Calculated properties

At the r2SCAN+D3(BJ) level, a substitutional Pb impurity at the In site (next to 1 In and 3 Te) in trigonal In3GaTe2Se2 in P3m1, No. 156 (1-in-12 replacement) shows a substitutional energy of 1.29 eV.
According to PET-OMAD-S (machine-learned potential), ScZr2C3 in I4/mmm has an elastic constant C44 of 96.30 GPa.
According to LDA, a substitutional Cl impurity at the Se site (next to 3 W) in trigonal WTaSe2Te2 in P3m1, No. 156 (1-in-8 replacement) has a DOS within ~0.4 eV of EF of 0.493 states/eV per atom.
According to r2SCAN+SOC, neutral Ti on the W site in orthorhombic Ti3WC2 in Ima2, No. 46 (24-atom supercell) has a DOS within ~0.4 eV of EF of 0.594 states/eV per atom.
At the HSE06 level, rock-salt MgO shows a calculated band gap of 6.21 eV. When it is measured, the band gap is 8.0 eV (probably optical gap).
At the r2SCAN+D3(BJ) level, rhombohedral BiSbTe3 in R3m, No. 160 shows a calculated band gap of 0.25 eV.
According to r2SCAN, Hf3Ti3Mo2N4 in C2 has a ρ_calc of 9.397 g/cm³, a nearest-neighbor distance averaged over all atoms of 2.077 angstrom, an a-axis lattice constant of 6.018 angstrom, a lattice parameter b of 8.974 angstrom, a lattice parameter c of 6.072 angstrom and an angle between the a and c axes of the conventional cell of 92.41 deg.
At the PBE0@PBE level, a (001) slab of scheelite-type SrMoO4 (t_film = 6.1 Å) shows a calculated band gap of 6.39 eV.
At the revPBE+D3(BJ) level, a neutral Hg vacancy in rhombohedral HgZnSSe in R3m, No. 160 (28-atom cell, chemical potentials of the pure elements) (remark: doubtful: it includes the strain energy of another functional's geometry) shows a defect formation enthalpy ΔHf of 2.37 eV.
According to PET-OMat-S (machine-learned potential), a (11-20) slab of rhombohedral Al2CTe in R3m, No. 160 (t_film = 5.4 Å) has a surface energy of 0.60 J/m^2.
At the r2SCAN level, a (100) slab of tetragonal ordered Ga0.2Al0.8As in I-4, No. 82 (t_film = 9.0 Å) shows an electron affinity χ of 4.38 eV.
According to PBE+D3(BJ), a neutral Te vacancy (next to 3 Sb) in Hg2Sb2Te5 in P-3m1 (36-atom cell, from the pure elements) has a defect formation enthalpy ΔHf of 1.29 eV.
At the SevenNet-l3i5 (machine-learned potential) level, a (100) slab of tetragonal Ga2Te5 in I4/m, No. 87 (t_film = 7.9 Å) shows a surface energy of 0.08 J/m^2.
According to PBE+D3(BJ), alpha-SnO in P4/nmm has a DOS within ~0.2 eV of EF of 0.041 states/eV per atom.
According to PBEsol, SrCaTiSnO6 in Pmmm (remark: doubtful: it includes the strain energy of another functional's geometry) has an enthalpy of formation of -2.70 eV per atom.
At the WC level, trigonal GaAl2Sb3 in P3m1, No. 156 shows a calculated minimum direct energy gap of 0.507 eV.